{"compound": "clean Mo(110)", "system": "reaction aniline → NHPh* + H* (by N-H scission), 1.12 nm² supercell", "method": "RPBE//r2SCAN+rVV10", "remark": "not checked against measurements", "ΔE, separated reactants → adsorbed products, annealed surface [eV]": -1.50}
{"compound": "the reaction RuCl2(CO)3* + AlH2* → RuCl(CO)3* + AlH2Cl* on Ru(0001)", "method": "RPBE//rev-vdW-DF2", "remark": "this method puts whole depositions too far uphill", "ΔE of reaction with adsorbates at infinite separation [eV]": -1.28}
{"compound": "amorphous SiO2 with 4.1 OH/nm²", "system": "reaction O-H* + AlMe2(OiPr) → O-AlMe(OiPr)* + CH4 (AlMe2(OiPr) = isopropoxodimethylaluminium) at a full inhibitor layer of (dimethylamino)trimethylsilane (bound by SiMe3(NMe2) + H* → SiC3H9* + C2H7N; 2.8 per nm²), less one molecule per cell,, 1.45 nm² supercell", "method": "ωB97M-V//r2SCAN+rVV10", "remark": "not checked against measurements; one patch of a glass that a learned potential made; the separated products may be too high; the slab has a lower form", "overall energy change of reaction from isolated reactants to isolated products [eV]": -2.05}